formula; symmetry; theory; remark; result
Pt7ZnGe2; I4/mmm; r2SCAN; -; "magnitude of the Ge quadrupole coupling constant 3.37 MHz; max. NQR freq. (Ge) 0.562 MHz"
CuPt6Sc; P4/mmm, no. 123; r2SCAN; metallic, and in good metals electrons carry most of the heat; "electronic contribution to the thermal conductivity at 300 K (Wiedemann–Franz law) 44 W/(m K); Pugh's ratio B/G 2.68; longitudinal sound velocity 4.42 km/s; transverse elastic wave velocity vt 2.20 km/s; average elastic wave velocity vm 2.47 km/s; Debye temperature 298 K; κ_min 0.80 W/(m K)"